Calculated properties

an intermediate of the gas-phase ligand exchange RhCl(PF3)2 + Al(CH3)3 → Rh(CH3)(PF3)2 + Al(CH3)2Cl, singlet, with both the old and the new bonds | ωB97X-D3(BJ) | Al–Cl distance (bond formed in the reaction) 2.28 Å | Mayer bond order of the Al–Cl bond formed in the reaction 0.61
gaseous AlCl2(hfac)⁻, doublet, anion of: dichloro(hexafluoroacetylacetonato)aluminium | ωB97X-D3(BJ) | distance from the aluminum centre to a ligand chlorine atom 2.137 Å | distance from the aluminum centre to a ligand oxygen atom 1.771 Å | Cl–Al–Cl interatomic angle 110 ° | θ(Cl–Al–O) 111 ° | O–Al–O interatomic angle 102 °
Al(CH3)2Cl···CH3OH precursor complex on the gas-phase protolysis pathway to Al(CH3O)(CH3)2 + HCl, singlet state | ωB97X-D3(BJ) | Al-Cl bond length (bond that breaks during the reaction) 2.16 Å | bond order (Mayer) of the Al–Cl bond broken on going from reactants to products 1.03 | H-O bond length (bond that breaks during the reaction) 0.97 Å | bond order (Mayer) of the H–O bond broken on going from reactants to products 0.93 | Al–O distance (bond formed in the reaction) 1.99 Å | Mayer bond order of the Al–O bond formed in the reaction 0.47
the product complex of the gas-phase ligand exchange MoO2Cl2 + Al(N(CH3)2)3 → MoO2(N(CH3)2)Cl + Al(N(CH3)2)2Cl, singlet | ωB97X-D3(BJ) | Al–Cl distance (bond formed in the reaction) 2.14 Å | Mayer bond order of the Al–Cl bond formed in the reaction 1.08
reactant adduct of the vapor-phase abstraction step Al(CH3)2Cl + SiCl3 → Al(CH3)2 + SiCl4, multiplicity: doublet | ωB97X-D3(BJ) | Al-Cl bond length (bond that breaks during the reaction) 2.18 Å | bond order (Mayer) of the Al–Cl bond broken on going from reactants to products 0.91 | Si–Cl distance (bond formed in the reaction) 2.92 Å | Mayer bond order of the Si–Cl bond formed in the reaction 0.22
TS for the homogeneous vapor-phase exchange of ligands that converts RhCl(PF3)2 and Al(CH3)3 into Rh(CH3)(PF3)2 and Al(CH3)2Cl, step 1 of the 2-step singlet mechanism | ωB97X-D3(BJ) | Al–Cl distance (bond formed in the reaction) 3.09 Å | Mayer bond order of the Al–Cl bond formed in the reaction 0.07
product complex for the gas-phase ligand-exchange reaction MoCl5 + AlH3 → MoHCl4 + AlH2Cl, multiplicity: doublet | ωB97X-V | Al–Cl distance (bond formed in the reaction) 2.09 Å | Mayer bond order of the Al–Cl bond formed in the reaction 1.19
gaseous AlCl(NH2)2 | PBE0-D3(BJ) | Al-Cl internuclear separation (center-ligand) 2.097 Å | Al-N internuclear separation (center-ligand) 1.757 Å | intrinsic atomic orbital charge on the central Al 1.22 e | atoms-in-molecules (AIM) charge of the central Al atom 2.44 e
product complex for the gas-phase ligand-exchange reaction SnCl4 + Al(CH3)3 → Sn(CH3)Cl3 + Al(CH3)2Cl, singlet state | ωB97X-D3(BJ) | Al–Cl distance (bond formed in the reaction) 2.20 Å | Mayer bond order of the Al–Cl bond formed in the reaction 0.82
the reactant complex of the gas-phase ligand exchange Al(CH3)2Cl + AlH3 → AlH(CH3)2 + AlH2Cl, singlet | ωB97X-D3(BJ) | Al-Cl bond length (bond that breaks during the reaction) 2.11 Å | bond order (Mayer) of the Al–Cl bond broken on going from reactants to products 1.15 | Al-H bond length (bond that breaks during the reaction) 1.72 Å | bond order (Mayer) of the Al–H bond broken on going from reactants to products 0.47 | Al–H distance (bond formed in the reaction) 1.72 Å | Mayer bond order of the Al–H bond formed in the reaction 0.46
activated complex of the gas-phase reaction in which Si2H6 silylates Al(CH3)2Cl to yield Al(SiH3)(CH3)2 and SiH3Cl, via the spin-singlet route | ωB97X-D3(BJ) | bond-breaking Al···Cl distance 2.27 Å | Mayer bond order of the scissile aluminum–chlorine bond 0.65 | silicon–silicon separation in the breaking bond 2.68 Å | breaking-bond Si-Si bond order (Mayer) 0.58 | Al-Si distance (forming bond) 2.55 Å | Mayer bond order of the developing aluminum–silicon bond 0.46
gaseous [AlCl2(OEt)]2 | PBE0-D3(BJ) | Al-Cl internuclear separation (center-ligand) 2.095 Å | Al-O internuclear separation (center-ligand) 1.816 Å | intrinsic atomic orbital charge on the central Al 1.13 e | atoms-in-molecules (AIM) charge of the central Al atom 2.48 e | internuclear distance between the central atoms 2.740 Å
reactant complex (RC) for the ligand-exchange reaction MoCl5 + Al(CH3)3 → Mo(CH3)Cl4 + Al(CH3)2Cl in the gas phase, multiplicity: doublet | ωB97X-D3(BJ) | Al–Cl distance (bond formed in the reaction) 2.56 Å | Mayer bond order of the Al–Cl bond formed in the reaction 0.28
reaction intermediate of SiCl4 + AlH3 → SiHCl3 + AlH2Cl (ligand exchange, gas phase), spin multiplicity 1, containing both the breaking and the forming bonds | ωB97X-D3(BJ) | Al–Cl distance (bond formed in the reaction) 2.31 Å | Mayer bond order of the Al–Cl bond formed in the reaction 0.59
product complex for the gas-phase ligand-exchange reaction NbCl5 + AlH(CH3)2 → NbHCl4 + Al(CH3)2Cl, singlet state | ωB97X-D3(BJ) | Al–Cl distance (bond formed in the reaction) 2.29 Å | Mayer bond order of the Al–Cl bond formed in the reaction 0.59
gaseous AlCl(OH)2, name: chlorodihydroxoaluminium | ωB97X-D3(BJ) | Al–Cl interatomic distance 2.082 Å | distance from the aluminum centre to a ligand oxygen atom 1.688 Å | narrowest Cl–Al–O angle 118 ° | max. bond angle Cl-Al-O 121 ° | O–Al–O interatomic angle 121 °